beta-gallium oxide, diffusion of Ga-site Sc via Ga vacancies, path: the lowest for long-range travel along one line, charge -3 / PBEsol (remark: depends on the cell's size; a rival form or path lies close; not checked against measurements) / migration volume (positive if pressure raises the barrier) 3.8 Å^3 / strain derivative of the migration barrier for biaxial strain in the (001) plane (tensile positive) 70 meV/% / strain coefficient of the migration energy under uniaxial tension along [100] 84 meV/%